First-principles data

bare Mo(110), tris(tert-butoxy)(hydroxy)silane adsorbed on a full inhibitor layer of (dimethylamino)trimethylsilane (bound by SiMe3(NMe2) → SiC5H14N* + ½ H2; 2.0 per nm²), less one molecule per cell,, 1.54 nm² cell
functional: optB88-vdW//r2SCAN+rVV10
remark: not checked against measurements
adsorption energy for molecular (undissociated) adsorption, negative if favorable: -1.44 eV

bare TiN(100), dicarbonyl(cyclopentadienyl)(ethyl)ruthenium adsorbed on a full inhibitor layer of aniline (bound by aniline → C6H6N* + ½ H2; 4.5 per nm²), less one molecule per cell,, 1.78 nm² cell
functional: rev-vdW-DF2//r2SCAN+rVV10
remark: not checked against measurements
adsorption energy for molecular (undissociated) adsorption, negative if favorable: -0.57 eV

hydroxylated monoclinic HfO2(-111) slab with a terminal OH density of 2.3 nm⁻² and a bridging OH density of 2.3 nm⁻², bis(cyclopentadienyl)ruthenium adsorbed, 1.31 nm² periodic slab model
functional: r2SCAN+rVV10
remark: not checked against measurements; the reference surface relaxed to a lower form
adsorption energy for molecular (undissociated) adsorption, negative if favorable: -0.85 eV

bare Co(0001), bis(cyclopentadienyl)dimethylhafnium adsorbed, 0.84 nm² cell
functional: RPBE//r2SCAN+rVV10
remark: not checked against measurements
adsorption energy for molecular (undissociated) adsorption, negative if favorable: 0.52 eV